1. intermetallic ScAl (space group Pm-3m, No. 221), B trapped at a vacancy of Al, B next to 8 Sc and 6 Al: r2SCAN meta-GGA lowest of the three local vibrational mode energies of B (host atoms fixed) 30 meV, intermediate ħω of the three localized B modes in a rigid host lattice 30 meV, highest B vibrational frequency ħω in the rigid-lattice approximation 30 meV
2. Ni2Al3 (space group P-3m1), B migration by the interstitial mechanism, at rest B takes a site of Ni and pushes that atom out, at the highest saddle for diffusion within the (001) plane, B next to 3 Ni and 3 Al, host Al displaced off the lattice sites: r2SCAN meta-GGA lower B vibrational frequency ħω normal to the jump path in a rigid host lattice 43 meV, higher B vibrational frequency ħω normal to the jump path in a rigid host lattice 69 meV
3. Fe (space group Im-3m), interstitial B, ferromagnetic, most stable site, B next to 6 Fe: RPBE lowest of the three local vibrational mode energies of B (host atoms fixed) 66 meV, intermediate ħω of the three localized B modes in a rigid host lattice 66 meV, highest B vibrational frequency ħω in the rigid-lattice approximation 105 meV
4. nickel (Ni) (space group Fm-3m, No. 225), B interstitial (B_i), ferromagnetic, most stable site, B next to 6 Ni: RPBE lowest of the three local vibrational mode energies of B (host atoms fixed) 78 meV, intermediate ħω of the three localized B modes in a rigid host lattice 78 meV, highest B vibrational frequency ħω in the rigid-lattice approximation 78 meV